Simulation summary

According to DFT-HSE06, the point defect Se$_\text{O}$ (4-fold site) in La$_{2}$MoO$_{6}$ in No. 142 (1-in-24 replacement) (remark: doubtful: it includes the strain energy of another functional's geometry) has a substitution energy of 4.82 eV. At the DFT-r2SCAN level, the point defect W$_\text{Mo}$ in MoN in No. 156 (1-in-18 replacement) shows a substitution energy of 0.38 eV.